Relaxed structures from a DFT study of Cl at the coincidence interface of Ru(0001) with Ti(0001)

They can include metastable forms and reference structures, such as a clean host or a free molecule. Learned potentials proposed many of the starting structures, and made any amorphous part.

A periodic cell (ClRu96Ti52), relaxed in r2SCAN with the first 29 atoms held:
149
Lattice="10.8168 0 0 -5.4084 9.3676 0 -5.4084 3.1225 21.8611" pbc="T T T"
Ti -4.581 6.018 18.827
Ti 5.49 3.174 18.908
Ti -2.504 3.744 18.884
Ti 0.239 4.628 18.886
Ti 3.228 5.356 18.884
Ti -1.746 6.794 18.908
Ti 1.175 7.486 18.897
Ti -6.671 8.085 18.908
Ti -3.651 8.953 18.884
Ti -0.779 9.666 18.897
Ti -8.731 10.269 18.897
Ti -5.787 10.888 18.886
Ti -2.787 11.906 18.886
Ru 3.575 4.398 21.034
Ru -4.574 4.484 21.018
Ru -1.848 4.523 21.034
Ru -5.912 6.779 21.018
Ru -3.257 6.791 21.018
Ru -0.455 6.775 21.002
Ru 2.245 6.794 21.012
Ru -4.653 9.132 21.034
Ru -1.913 9.085 21.012
Ru 0.827 9.14 21.046
Ru -7.3 9.213 21.002
Ru -0.58 11.433 21.002
Ru -8.667 11.541 21.012
Ru 0.93 4.431 21.095
Ru -3.303 11.407 21.095
Ru -5.962 11.584 21.095
Ru -0.531 2.107 1.313
Ru 2.175 2.109 1.316
Ru 4.898 2.111 1.334
Ru 7.605 2.119 1.342
Ru 3.539 4.433 1.304
Ru 6.246 4.449 1.303
Ru -1.875 4.473 1.303
Ru 0.818 4.453 1.313
Ru -3.243 6.809 1.304
Ru -0.545 6.811 1.332
Ru 2.169 6.768 1.34
Ru 4.866 6.777 1.301
Ru -4.611 9.132 1.304
Ru 3.516 9.116 1.335
Ru -1.902 9.15 1.341
Ru 0.82 9.137 1.358
Ru 0.814 1.325 3.423
Ru 3.517 1.333 3.429
Ru 6.231 1.333 3.447
Ru 8.936 1.325 3.427
Ru -0.538 3.667 3.426
Ru 2.165 3.666 3.423
Ru 4.874 3.669 3.42
Ru 7.586 3.674 3.422
Ru -1.892 6.007 3.417
Ru 0.807 6.001 3.427
Ru 3.518 5.995 3.423
Ru 6.223 6.005 3.421
Ru 2.169 8.34 3.442
Ru 4.872 8.345 3.419
Ru -3.25 8.354 3.42
Ru -0.545 8.352 3.445
Ru -3.233 6.778 5.547
Ru 4.861 6.788 5.539
Ru -0.542 2.101 5.575
Ru 2.161 2.101 5.577
Ru 4.858 2.092 5.577
Ru 7.568 2.1 5.582
Ru -1.893 4.435 5.574
Ru 0.81 4.443 5.574
Ru 3.501 4.436 5.57
Ru 6.211 4.426 5.552
Ru -0.532 6.782 5.576
Ru 2.155 6.79 5.578
Ru -4.589 9.134 5.558
Ru -1.884 9.129 5.575
Ru 0.811 9.13 5.576
Ru 3.507 9.142 5.565
Ru -4.602 5.986 7.607
Ru -3.223 8.322 7.643
Ru -5.959 8.368 7.621
Ru -1.916 1.331 7.699
Ru 0.812 1.313 7.682
Ru 3.495 1.307 7.698
Ru 6.203 1.325 7.708
Ru 4.835 3.644 7.669
Ru -3.276 3.657 7.679
Ru -0.55 3.66 7.684
Ru 2.146 3.651 7.689
Ru -1.879 5.989 7.666
Ru 0.818 6.006 7.699
Ru 3.499 6.007 7.654
Ru -0.531 8.324 7.701
Ru 2.17 8.359 7.691
Ru 4.906 6.83 9.671
Ru -0.525 2.106 9.824
Ru -1.921 4.367 9.845
Ru 0.772 4.426 9.841
Ru 3.437 4.474 9.834
Ru 6.091 4.46 9.809
Ru -3.264 6.643 9.758
Ru -4.539 9.077 9.752
Ru -1.863 9.067 9.83
Ru 0.813 9.132 9.821
Ru 2.11 2.088 9.913
Ru 4.792 2.084 9.85
Ru 7.507 2.117 9.893
Ru -0.537 6.742 9.893
Ru 2.198 6.835 9.869
Ru 3.581 9.167 9.864
Ti 4.34 6.306 11.805
Ti -3 7.529 11.83
Ti 2.482 8.729 11.945
Ti -5.285 9.709 11.881
Ti -1.948 2.187 11.99
Ti 3.929 3.563 11.99
Ti -3.916 4.274 11.967
Ti -1.207 5.193 12
Ti 1.569 5.814 11.982
Ti -0.267 8.065 12.006
Ti -2.365 10.275 11.967
Ti 0.553 10.863 12.002
Ti 0.941 3.074 12.065
Cl -5.003 7.653 13.025
Ti 2.559 2.461 14.335
Ti 5.474 3.177 14.296
Ti -2.425 3.846 14.32
Ti 0.424 4.658 14.343
Ti 3.285 5.289 14.286
Ti -1.567 6.795 14.293
Ti 1.336 7.529 14.302
Ti -0.791 9.693 14.287
Ti 2.112 10.384 14.303
Ti -5.75 11.138 14.333
Ti -4.455 5.915 14.44
Ti -6.719 8.311 14.429
Ti -3.616 9.03 14.384
Ti 0.861 2.932 16.637
Ti 3.828 3.674 16.58
Ti -4.088 4.262 16.61
Ti -1.287 5.113 16.586
Ti 1.676 5.801 16.607
Ti -6.282 6.489 16.556
Ti -3.27 7.28 16.573
Ti -0.408 7.96 16.616
Ti 2.472 8.691 16.649
Ti -5.381 9.389 16.6
Ti -2.452 10.171 16.634
Ti 0.437 10.849 16.625
Ti -7.429 11.535 16.61

A periodic cell (ClRu96Ti52), relaxed in r2SCAN with the first 29 atoms held:
149
Lattice="10.8168 0 0 -5.4084 9.3676 0 -5.4084 3.1225 21.8611" pbc="T T T"
Ti -4.581 6.018 18.827
Ti 5.49 3.174 18.908
Ti -2.504 3.744 18.884
Ti 0.239 4.628 18.886
Ti 3.228 5.356 18.884
Ti -1.746 6.794 18.908
Ti 1.175 7.486 18.897
Ti -6.671 8.085 18.908
Ti -3.651 8.953 18.884
Ti -0.779 9.666 18.897
Ti -8.731 10.269 18.897
Ti -5.787 10.888 18.886
Ti -2.787 11.906 18.886
Ru 3.575 4.398 21.034
Ru -4.574 4.484 21.018
Ru -1.848 4.523 21.034
Ru -5.912 6.779 21.018
Ru -3.257 6.791 21.018
Ru -0.455 6.775 21.002
Ru 2.245 6.794 21.012
Ru -4.653 9.132 21.034
Ru -1.913 9.085 21.012
Ru 0.827 9.14 21.046
Ru -7.3 9.213 21.002
Ru -0.58 11.433 21.002
Ru -8.667 11.541 21.012
Ru 0.93 4.431 21.095
Ru -3.303 11.407 21.095
Ru -5.962 11.584 21.095
Ru -0.508 2.107 1.31
Ru 2.199 2.112 1.31
Ru 4.923 2.114 1.337
Ru 7.63 2.12 1.337
Ru 3.564 4.436 1.302
Ru -1.85 4.474 1.303
Ru 0.844 4.455 1.316
Ru 6.273 4.45 1.307
Ru -3.22 6.811 1.305
Ru -0.52 6.812 1.334
Ru 2.194 6.769 1.337
Ru 4.893 6.78 1.306
Ru -4.587 9.133 1.302
Ru 3.541 9.116 1.33
Ru -1.881 9.152 1.339
Ru 0.842 9.136 1.353
Ru 0.86 1.327 3.416
Ru 3.558 1.333 3.422
Ru 6.276 1.329 3.434
Ru 8.981 1.321 3.422
Ru -0.487 3.667 3.417
Ru 2.21 3.669 3.42
Ru 4.919 3.675 3.418
Ru 7.635 3.675 3.422
Ru -1.848 6.013 3.42
Ru 0.854 6.006 3.432
Ru 3.564 6.006 3.421
Ru 6.27 6.016 3.419
Ru 2.213 8.34 3.441
Ru 4.914 8.346 3.414
Ru -3.206 8.356 3.424
Ru -0.504 8.352 3.448
Ru -1.809 4.442 5.546
Ru 3.559 4.459 5.542
Ru 6.286 4.451 5.535
Ru -0.471 2.097 5.565
Ru 2.221 2.104 5.564
Ru 4.916 2.085 5.553
Ru 7.636 2.085 5.559
Ru 0.878 4.439 5.577
Ru -3.167 6.782 5.56
Ru -0.472 6.785 5.586
Ru 2.235 6.793 5.589
Ru 4.932 6.788 5.559
Ru -4.532 9.133 5.555
Ru -1.832 9.128 5.575
Ru 0.871 9.124 5.569
Ru 3.581 9.124 5.569
Ru 6.267 1.279 7.644
Ru -3.112 3.645 7.623
Ru 4.865 3.656 7.601
Ru -1.816 1.31 7.663
Ru 0.892 1.315 7.691
Ru 3.576 1.303 7.683
Ru -0.46 3.652 7.669
Ru 2.26 3.664 7.681
Ru -4.509 6.019 7.651
Ru -1.801 5.97 7.682
Ru 0.911 6.004 7.687
Ru 3.617 6.016 7.703
Ru -3.174 8.34 7.662
Ru -0.464 8.335 7.706
Ru -5.858 8.36 7.651
Ru 2.239 8.357 7.697
Cl 6.247 3.639 9.372
Ru -0.454 2.066 9.821
Ru 2.211 2.121 9.848
Ru 0.924 4.433 9.835
Ru -0.411 6.725 9.83
Ru -3.027 6.797 9.807
Ru 5.006 6.862 9.815
Ru 0.871 9.108 9.833
Ru 3.646 9.14 9.843
Ru 7.686 1.967 9.923
Ru -1.704 4.357 9.889
Ru 3.525 4.524 9.892
Ru 2.303 6.837 9.86
Ru -4.457 9.134 9.858
Ru -1.819 9.093 9.858
Ru 4.783 2.023 10.003
Ti -4.306 5.155 10.942
Ti -0.519 8.072 11.946
Ti -2.221 2.376 12.039
Ti 0.576 3.024 11.99
Ti -1.452 5.336 12.003
Ti 1.472 5.841 12.006
Ti 4.23 6.6 12.016
Ti -3.449 7.626 12.042
Ti 2.344 8.81 11.982
Ti -5.604 9.487 12.012
Ti -2.592 10.295 12.033
Ti 3.637 3.649 12.07
Ti 0.328 10.854 12.085
Ru 6.291 4.02 12.981
Ti -4.675 6.15 14.243
Ti 2.261 2.528 14.325
Ti 0.296 4.66 14.309
Ti 3.248 5.329 14.329
Ti -1.724 6.828 14.311
Ti 1.152 7.546 14.259
Ti -6.781 8.246 14.299
Ti -3.884 9.02 14.345
Ti -0.957 9.573 14.315
Ti 1.955 10.452 14.338
Ti -5.967 11.092 14.328
Ti -2.478 3.896 14.432
Ti 5.063 2.958 14.588
Ti 0.706 2.912 16.625
Ti -4.222 4.385 16.569
Ti -1.327 5.14 16.611
Ti 1.597 5.808 16.598
Ti -6.304 6.503 16.58
Ti -3.382 7.272 16.567
Ti -0.482 7.942 16.63
Ti 2.445 8.669 16.616
Ti -5.486 9.363 16.602
Ti -2.543 10.178 16.594
Ti -7.555 11.521 16.642
Ti 3.595 3.658 16.67
Ti 0.381 10.755 16.687

A periodic cell (Ru96Ti52), relaxed in r2SCAN with the first 29 atoms held:
148
Lattice="10.8168 0 0 -5.4084 9.3676 0 -5.4084 3.1225 21.8611" pbc="T T T"
Ti -4.581 6.018 18.827
Ti 5.49 3.174 18.908
Ti -2.504 3.744 18.884
Ti 0.239 4.628 18.886
Ti 3.228 5.356 18.884
Ti -1.746 6.794 18.908
Ti 1.175 7.486 18.897
Ti -6.671 8.085 18.908
Ti -3.651 8.953 18.884
Ti -0.779 9.666 18.897
Ti -8.731 10.269 18.897
Ti -5.787 10.888 18.886
Ti -2.787 11.906 18.886
Ru 3.575 4.398 21.034
Ru -4.574 4.484 21.018
Ru -1.848 4.523 21.034
Ru -5.912 6.779 21.018
Ru -3.257 6.791 21.018
Ru -0.455 6.775 21.002
Ru 2.245 6.794 21.012
Ru -4.653 9.132 21.034
Ru -1.913 9.085 21.012
Ru 0.827 9.14 21.046
Ru -7.3 9.213 21.002
Ru -0.58 11.433 21.002
Ru -8.667 11.541 21.012
Ru 0.93 4.431 21.095
Ru -3.303 11.407 21.095
Ru -5.962 11.584 21.095
Ru -0.517 2.112 1.318
Ru 2.19 2.117 1.318
Ru 4.915 2.119 1.339
Ru 7.62 2.123 1.345
Ru 3.555 4.441 1.311
Ru -1.86 4.479 1.309
Ru 0.835 4.46 1.321
Ru 6.261 4.456 1.317
Ru -3.229 6.816 1.307
Ru -0.528 6.817 1.341
Ru 2.187 6.773 1.349
Ru 4.882 6.784 1.31
Ru -4.596 9.138 1.311
Ru 3.531 9.121 1.341
Ru -1.888 9.156 1.347
Ru 0.835 9.142 1.363
Ru 0.842 1.335 3.431
Ru 3.543 1.344 3.434
Ru 8.963 1.333 3.433
Ru -0.507 3.676 3.425
Ru 2.196 3.678 3.43
Ru 4.904 3.683 3.431
Ru 7.61 3.683 3.433
Ru -1.868 6.019 3.431
Ru 0.838 6.013 3.44
Ru 3.55 6.007 3.443
Ru 6.251 6.018 3.437
Ru -3.225 8.365 3.431
Ru 4.899 8.355 3.424
Ru 6.257 1.344 3.459
Ru -0.521 8.363 3.455
Ru 2.197 8.351 3.456
Ru -0.503 2.115 5.583
Ru 2.201 2.12 5.584
Ru 4.898 2.116 5.588
Ru 7.605 2.112 5.589
Ru -1.848 4.448 5.572
Ru 0.856 4.457 5.587
Ru 3.553 4.462 5.589
Ru 6.254 4.455 5.59
Ru -3.201 6.796 5.566
Ru -0.491 6.794 5.59
Ru 2.205 6.802 5.6
Ru 4.903 6.805 5.573
Ru -4.556 9.147 5.578
Ru -1.849 9.143 5.588
Ru 0.85 9.143 5.59
Ru 3.552 9.148 5.589
Ru -1.859 1.344 7.695
Ru 0.856 1.335 7.697
Ru 3.546 1.317 7.693
Ru 6.241 1.34 7.709
Ru -3.229 3.688 7.688
Ru -0.484 3.672 7.682
Ru 2.214 3.683 7.697
Ru 4.918 3.691 7.718
Ru -4.56 6.002 7.697
Ru -1.831 5.993 7.662
Ru 0.878 6.017 7.707
Ru 3.584 6.035 7.705
Ru -3.195 8.349 7.663
Ru -0.496 8.346 7.705
Ru -5.905 8.382 7.672
Ru 2.213 8.372 7.712
Ru 4.821 2.108 9.848
Ru 7.564 2.109 9.831
Ru -1.83 4.365 9.794
Ru -3.126 6.749 9.752
Ru 4.985 6.895 9.842
Ru -4.475 9.148 9.841
Ru 0.84 9.143 9.832
Ru -0.48 2.113 9.861
Ru 2.191 2.141 9.853
Ru 0.851 4.42 9.88
Ru 3.529 4.535 9.879
Ru -0.467 6.735 9.853
Ru 2.271 6.857 9.884
Ru -1.84 9.068 9.885
Ru 3.577 9.195 9.877
Ti 6.183 4.466 10.085
Ti -3.542 7.303 11.948
Ti 0.415 10.844 11.926
Ti -2.112 2.203 11.983
Ti 0.722 2.888 12.047
Ti 3.712 3.57 12.027
Ti -1.434 5.194 11.954
Ti 1.469 5.768 11.954
Ti 4.31 6.387 12.006
Ti -0.532 8.016 11.977
Ti 2.358 8.661 11.988
Ti -5.584 9.317 11.976
Ti -2.571 10.184 11.966
Ru -3.941 4.199 12.664
Ti 2.424 2.426 14.322
Ti 5.33 3.145 14.312
Ti 0.335 4.606 14.302
Ti 3.173 5.303 14.311
Ti -4.658 6.023 14.254
Ti -1.755 6.737 14.258
Ti 1.17 7.462 14.267
Ti -6.726 8.177 14.283
Ti -3.787 8.924 14.279
Ti -0.886 9.651 14.269
Ti 2.008 10.385 14.264
Ti -5.874 10.999 14.316
Ti -2.412 3.812 14.419
Ti 0.778 2.911 16.613
Ti 3.75 3.631 16.586
Ti -4.178 4.336 16.604
Ti -1.277 5.127 16.603
Ti 1.621 5.772 16.606
Ti -6.289 6.477 16.555
Ti -3.36 7.24 16.555
Ti -0.467 7.947 16.598
Ti 2.461 8.655 16.594
Ti -5.431 9.323 16.578
Ti -2.534 10.12 16.592
Ti 0.4 10.833 16.607
Ti -7.487 11.485 16.626

A periodic cell (ClRu95Ti52), relaxed in r2SCAN with the first 29 atoms held:
148
Lattice="10.8168 0 0 -5.4084 9.3676 0 -5.4084 3.1225 21.8611" pbc="T T T"
Ti -4.581 6.018 18.827
Ti 5.49 3.174 18.908
Ti -2.504 3.744 18.884
Ti 0.239 4.628 18.886
Ti 3.228 5.356 18.884
Ti -1.746 6.794 18.908
Ti 1.175 7.486 18.897
Ti -6.671 8.085 18.908
Ti -3.651 8.953 18.884
Ti -0.779 9.666 18.897
Ti -8.731 10.269 18.897
Ti -5.787 10.888 18.886
Ti -2.787 11.906 18.886
Ru 3.575 4.398 21.034
Ru -4.574 4.484 21.018
Ru -1.848 4.523 21.034
Ru -5.912 6.779 21.018
Ru -3.257 6.791 21.018
Ru -0.455 6.775 21.002
Ru 2.245 6.794 21.012
Ru -4.653 9.132 21.034
Ru -1.913 9.085 21.012
Ru 0.827 9.14 21.046
Ru -7.3 9.213 21.002
Ru -0.58 11.433 21.002
Ru -8.667 11.541 21.012
Ru 0.93 4.431 21.095
Ru -3.303 11.407 21.095
Ru -5.962 11.584 21.095
Ru -0.511 2.108 1.319
Ru 2.196 2.112 1.32
Ru 4.919 2.114 1.342
Ru 7.626 2.119 1.348
Ru 3.561 4.436 1.315
Ru -1.853 4.473 1.313
Ru 0.842 4.456 1.325
Ru 6.269 4.452 1.31
Ru -3.223 6.81 1.313
Ru -0.522 6.812 1.341
Ru 2.192 6.77 1.348
Ru 4.889 6.781 1.314
Ru -4.589 9.133 1.311
Ru 3.538 9.116 1.345
Ru 0.841 9.136 1.363
Ru -1.882 9.153 1.351
Ru 0.854 1.326 3.429
Ru 3.555 1.336 3.439
Ru 6.267 1.332 3.449
Ru 8.973 1.324 3.437
Ru -0.495 3.669 3.431
Ru 2.21 3.671 3.434
Ru 4.913 3.673 3.43
Ru 7.627 3.675 3.432
Ru -1.853 6.013 3.426
Ru 0.849 6.008 3.447
Ru 3.559 6.002 3.435
Ru 6.262 6.015 3.436
Ru 4.911 8.347 3.429
Ru -3.213 8.356 3.435
Ru 2.206 8.342 3.461
Ru -0.507 8.354 3.461
Ru -0.48 2.101 5.575
Ru 2.216 2.108 5.581
Ru 4.914 2.1 5.589
Ru 7.622 2.095 5.587
Ru -1.823 4.442 5.576
Ru 0.874 4.446 5.591
Ru 6.274 4.446 5.553
Ru 3.568 4.454 5.592
Ru -3.18 6.787 5.575
Ru -0.478 6.784 5.6
Ru 2.224 6.791 5.605
Ru 4.919 6.799 5.581
Ru -4.539 9.138 5.58
Ru -1.838 9.133 5.596
Ru 0.864 9.133 5.594
Ru 3.572 9.135 5.591
Ru -1.84 1.332 7.687
Ru 0.882 1.321 7.698
Ru 3.572 1.31 7.706
Ru 6.26 1.32 7.724
Ru -3.133 3.631 7.668
Ru 4.871 3.634 7.697
Ru -0.46 3.658 7.686
Ru 2.246 3.675 7.703
Ru -1.807 5.982 7.7
Ru 0.9 6.007 7.711
Ru 3.599 6.028 7.724
Ru -4.527 6.064 7.685
Ru -3.177 8.327 7.68
Ru -0.475 8.335 7.715
Ru -5.882 8.364 7.686
Ru 2.228 8.36 7.721
Cl 6.287 4.427 9.309
Ru -0.453 2.077 9.835
Ru -4.462 9.146 9.849
Ru 4.83 2.045 9.947
Ru 7.597 2.041 9.911
Ru 2.209 2.123 9.852
Ru -1.731 4.35 9.889
Ru 0.905 4.425 9.867
Ru -0.429 6.724 9.857
Ru -3.07 6.751 9.878
Ru 2.29 6.838 9.893
Ru 4.985 6.925 9.922
Ru -1.831 9.068 9.869
Ru 0.852 9.131 9.851
Ru 3.603 9.185 9.857
Ru 3.524 4.52 9.952
Ti -4.326 4.391 11.598
Ti -2.156 2.217 12.011
Ti 0.639 2.932 12.017
Ti -1.431 5.269 12.014
Ti 1.44 5.793 11.997
Ti -3.567 7.382 12.028
Ti -0.557 8.043 11.983
Ti 2.336 8.678 11.99
Ti -5.62 9.36 11.994
Ti -2.6 10.193 11.991
Ti 3.611 3.548 12.064
Ti 4.243 6.431 12.068
Ti 0.402 10.823 12.052
Ti 5.35 3.215 14.24
Ti -2.663 3.894 14.23
Ti -4.673 5.981 14.224
Ti 2.366 2.442 14.337
Ti 0.272 4.583 14.312
Ti -1.755 6.817 14.317
Ti 1.137 7.491 14.262
Ti -6.753 8.2 14.297
Ti -3.86 8.969 14.32
Ti -0.951 9.674 14.294
Ti 2.006 10.334 14.338
Ti -5.92 11.08 14.33
Ti 3.147 5.309 14.353
Ti -4.193 4.343 16.54
Ti 0.789 2.916 16.634
Ti 3.75 3.627 16.578
Ti -1.358 5.087 16.564
Ti 1.57 5.787 16.608
Ti -6.295 6.492 16.561
Ti -3.41 7.257 16.555
Ti -0.467 7.972 16.611
Ti 2.449 8.642 16.616
Ti -5.489 9.362 16.589
Ti -2.562 10.121 16.61
Ti 0.359 10.861 16.606
Ti -7.524 11.586 16.591

A periodic cell (ClRu95Ti52), relaxed in r2SCAN with the first 29 atoms held:
148
Lattice="10.8168 0 0 -5.4084 9.3676 0 -5.4084 3.1225 21.8611" pbc="T T T"
Ti -4.581 6.018 18.827
Ti 5.49 3.174 18.908
Ti -2.504 3.744 18.884
Ti 0.239 4.628 18.886
Ti 3.228 5.356 18.884
Ti -1.746 6.794 18.908
Ti 1.175 7.486 18.897
Ti -6.671 8.085 18.908
Ti -3.651 8.953 18.884
Ti -0.779 9.666 18.897
Ti -8.731 10.269 18.897
Ti -5.787 10.888 18.886
Ti -2.787 11.906 18.886
Ru 3.575 4.398 21.034
Ru -4.574 4.484 21.018
Ru -1.848 4.523 21.034
Ru -5.912 6.779 21.018
Ru -3.257 6.791 21.018
Ru -0.455 6.775 21.002
Ru 2.245 6.794 21.012
Ru -4.653 9.132 21.034
Ru -1.913 9.085 21.012
Ru 0.827 9.14 21.046
Ru -7.3 9.213 21.002
Ru -0.58 11.433 21.002
Ru -8.667 11.541 21.012
Ru 0.93 4.431 21.095
Ru -3.303 11.407 21.095
Ru -5.962 11.584 21.095
Ru -0.527 2.111 1.319
Ru 2.182 2.115 1.318
Ru 4.902 2.115 1.343
Ru 7.611 2.122 1.346
Ru 3.545 4.438 1.311
Ru -1.871 4.477 1.309
Ru 0.825 4.458 1.317
Ru 6.252 4.456 1.307
Ru -3.24 6.814 1.31
Ru -0.539 6.815 1.337
Ru 2.176 6.773 1.346
Ru 4.874 6.783 1.306
Ru -4.605 9.137 1.32
Ru 3.523 9.121 1.338
Ru -1.898 9.155 1.344
Ru 0.825 9.141 1.361
Ru 0.824 1.334 3.427
Ru 3.524 1.338 3.444
Ru 8.946 1.333 3.443
Ru -0.529 3.677 3.424
Ru 2.178 3.675 3.431
Ru 4.886 3.679 3.427
Ru 7.595 3.683 3.432
Ru -1.885 6.017 3.425
Ru 0.819 6.01 3.43
Ru 3.532 6.005 3.43
Ru 6.234 6.016 3.444
Ru -3.241 8.361 3.429
Ru 2.18 8.351 3.449
Ru 4.881 8.353 3.427
Ru 6.24 1.342 3.455
Ru -0.537 8.36 3.453
Ru -0.524 2.113 5.588
Ru 2.175 2.113 5.587
Ru 4.866 2.102 5.594
Ru 7.583 2.107 5.593
Ru -1.877 4.448 5.583
Ru 6.225 4.448 5.568
Ru 0.827 4.455 5.574
Ru 3.524 4.457 5.575
Ru -3.224 6.798 5.576
Ru -0.518 6.793 5.58
Ru 2.178 6.805 5.588
Ru 4.882 6.807 5.57
Ru -4.581 9.144 5.585
Ru -1.882 9.13 5.591
Ru 0.825 9.141 5.579
Ru 3.525 9.15 5.582
Ru -1.885 1.338 7.721
Ru 0.809 1.319 7.682
Ru 3.503 1.292 7.708
Ru 6.21 1.332 7.71
Ru -3.26 3.675 7.672
Ru -0.525 3.677 7.678
Ru 2.182 3.693 7.693
Ru 4.856 3.658 7.671
Ru -4.58 6.017 7.678
Ru -1.861 6.004 7.677
Ru 0.85 6.02 7.696
Ru 3.53 6.039 7.664
Ru -3.252 8.327 7.686
Ru -0.518 8.346 7.709
Ru -5.923 8.409 7.672
Ru 2.177 8.369 7.703
Ru 2.175 2.231 9.83
Ru -1.886 4.347 9.825
Ru 3.496 4.549 9.826
Ru 6.111 4.463 9.796
Ru -3.166 6.569 9.849
Ru 4.957 6.894 9.757
Ru 0.82 9.136 9.832
Ru 4.811 2.09 9.902
Ru 7.511 2.141 9.86
Ru -0.543 2.17 9.866
Ru 0.813 4.428 9.853
Ru -0.487 6.737 9.85
Ru 2.243 6.858 9.886
Ru -1.81 9.011 9.858
Ru 3.539 9.189 9.89
Cl -3.902 9.531 10.656
Ti -5.744 9.27 11.939
Ti -1.99 2.146 11.966
Ti 3.889 3.594 11.989
Ti -3.962 4.33 12
Ti -1.246 5.208 11.99
Ti 1.574 5.729 11.975
Ti 4.466 6.404 11.973
Ti -3.356 7.377 11.985
Ti -0.419 8.024 12.011
Ti 2.386 8.561 12.048
Ti 0.537 10.814 11.998
Ti 0.868 2.9 12.053
Ti -2.277 10.289 12.212
Ti 5.415 3.126 14.277
Ti -2.449 3.818 14.305
Ti 0.379 4.57 14.326
Ti 3.305 5.302 14.296
Ti -4.568 6.01 14.254
Ti -1.701 6.779 14.272
Ti 1.21 7.41 14.306
Ti -6.647 8.147 14.298
Ti -3.775 8.939 14.342
Ti -0.719 9.611 14.342
Ti 2.145 10.353 14.28
Ti -5.778 11.031 14.31
Ti 2.513 2.52 14.367
Ti 0.818 2.896 16.64
Ti 3.813 3.648 16.592
Ti -4.129 4.328 16.558
Ti -1.288 5.108 16.576
Ti 1.671 5.748 16.604
Ti -6.255 6.48 16.564
Ti -3.342 7.254 16.558
Ti -0.432 7.925 16.627
Ti 2.485 8.651 16.608
Ti -5.425 9.348 16.587
Ti -2.499 10.125 16.601
Ti 0.448 10.846 16.618
Ti -7.455 11.539 16.605

A periodic cell (ClRu95Ti52), relaxed in r2SCAN with the first 29 atoms held:
148
Lattice="10.8168 0 0 -5.4084 9.3676 0 -5.4084 3.1225 21.8611" pbc="T T T"
Ti -4.581 6.018 18.827
Ti 5.49 3.174 18.908
Ti -2.504 3.744 18.884
Ti 0.239 4.628 18.886
Ti 3.228 5.356 18.884
Ti -1.746 6.794 18.908
Ti 1.175 7.486 18.897
Ti -6.671 8.085 18.908
Ti -3.651 8.953 18.884
Ti -0.779 9.666 18.897
Ti -8.731 10.269 18.897
Ti -5.787 10.888 18.886
Ti -2.787 11.906 18.886
Ru 3.575 4.398 21.034
Ru -4.574 4.484 21.018
Ru -1.848 4.523 21.034
Ru -5.912 6.779 21.018
Ru -3.257 6.791 21.018
Ru -0.455 6.775 21.002
Ru 2.245 6.794 21.012
Ru -4.653 9.132 21.034
Ru -1.913 9.085 21.012
Ru 0.827 9.14 21.046
Ru -7.3 9.213 21.002
Ru -0.58 11.433 21.002
Ru -8.667 11.541 21.012
Ru 0.93 4.431 21.095
Ru -3.303 11.407 21.095
Ru -5.962 11.584 21.095
Ru -0.525 2.116 1.317
Ru 2.183 2.119 1.32
Ru 4.907 2.121 1.335
Ru 3.547 4.442 1.311
Ru -1.867 4.482 1.307
Ru 0.827 4.461 1.321
Ru 6.254 4.46 1.306
Ru -3.236 6.82 1.303
Ru -0.534 6.819 1.338
Ru 2.178 6.778 1.348
Ru 4.875 6.787 1.309
Ru -4.603 9.142 1.308
Ru 3.523 9.126 1.338
Ru -1.895 9.16 1.344
Ru 7.612 2.126 1.356
Ru 0.828 9.145 1.362
Ru 0.83 1.343 3.43
Ru 3.533 1.349 3.431
Ru 8.953 1.339 3.438
Ru -0.521 3.682 3.438
Ru 2.183 3.682 3.434
Ru 4.889 3.685 3.433
Ru 7.602 3.691 3.425
Ru -1.876 6.028 3.422
Ru 0.825 6.018 3.438
Ru 3.536 6.013 3.433
Ru 6.238 6.027 3.427
Ru -3.237 8.372 3.427
Ru -0.531 8.366 3.449
Ru 4.885 8.362 3.425
Ru 6.245 1.347 3.45
Ru 2.186 8.359 3.46
Ru -0.518 2.126 5.587
Ru 2.187 2.125 5.584
Ru 4.884 2.118 5.587
Ru 7.592 2.118 5.599
Ru -1.87 4.457 5.578
Ru 0.83 4.465 5.592
Ru 3.535 4.463 5.587
Ru 6.233 4.463 5.558
Ru -3.214 6.808 5.555
Ru -0.506 6.806 5.585
Ru 2.184 6.817 5.597
Ru 4.885 6.821 5.564
Ru -1.864 9.149 5.588
Ru -4.571 9.159 5.576
Ru 0.834 9.152 5.591
Ru 3.532 9.164 5.594
Ru -3.243 3.692 7.636
Ru -4.582 6.04 7.645
Ru 0.847 1.341 7.69
Ru 3.53 1.327 7.7
Ru 6.246 1.342 7.699
Ru -1.896 1.379 7.716
Ru -0.535 3.675 7.714
Ru 2.183 3.693 7.694
Ru 4.886 3.673 7.694
Ru -1.852 6.015 7.658
Ru 0.853 6.031 7.706
Ru 3.544 6.049 7.673
Ru -5.919 8.401 7.659
Ru -3.211 8.36 7.672
Ru -0.514 8.352 7.706
Ru 2.189 8.398 7.735
Ru 2.188 2.153 9.844
Ru -1.89 4.428 9.844
Ru 3.487 4.52 9.837
Ru 6.089 4.622 9.819
Ru -3.196 6.731 9.752
Ru 4.954 6.911 9.775
Ru -0.448 2.115 9.877
Ru 4.773 2.091 9.857
Ru 0.826 4.432 9.864
Ru -0.508 6.734 9.863
Ru 2.245 6.847 9.879
Ru -1.857 9.085 9.884
Ru 0.805 9.091 9.872
Ru -4.51 9.169 9.851
Ru 3.596 9.194 9.851
Cl 7.053 2.582 10.547
Ti -1.953 2.078 11.933
Ti 3.778 3.543 12.012
Ti -1.227 5.101 12.011
Ti 1.572 5.718 11.982
Ti 4.452 6.33 11.996
Ti -3.431 7.353 12.001
Ti -0.476 7.967 12.02
Ti 2.404 8.56 11.956
Ti -5.534 9.302 12.02
Ti -2.517 10.151 12
Ti 0.815 2.86 12.076
Ti 0.351 10.698 12.127
Ti -4.002 4.381 12.169
Ti 2.517 2.406 14.325
Ti 5.377 3.128 14.312
Ti -2.421 3.751 14.311
Ti 0.4 4.574 14.333
Ti 3.277 5.264 14.301
Ti -4.623 6.068 14.302
Ti -1.733 6.671 14.273
Ti 1.212 7.437 14.278
Ti -6.695 8.12 14.283
Ti -3.746 8.926 14.311
Ti -0.89 9.56 14.335
Ti 2.122 10.319 14.257
Ti -5.829 11.008 14.33
Ti 0.826 2.884 16.63
Ti 3.779 3.623 16.592
Ti -4.13 4.317 16.558
Ti -1.294 5.079 16.591
Ti 1.656 5.758 16.607
Ti -6.284 6.466 16.574
Ti -3.328 7.251 16.574
Ti -0.444 7.902 16.616
Ti 2.483 8.645 16.606
Ti -5.433 9.301 16.582
Ti -2.523 10.121 16.618
Ti 0.429 10.814 16.605
Ti -7.485 11.514 16.608
